| Formula | Space group | Case | Functional | Result |
|---|---|---|---|---|
| W2MoSi6 | Fmmm | - | r2SCAN | density of electronic states g(E) within roughly 0.4 eV on either side of the Fermi level 0.098 states/eV per atom |
| trigonal BeCdSeTe | P3m1, trigonal | point defect Sb$_{\mathrm{Te}}$, 1 out of 9 | r2SCAN | calculated largest gap near E$_{F}$ 1.399 eV; calculated highest occupied to lowest unoccupied eigenvalue gap 0.000 eV |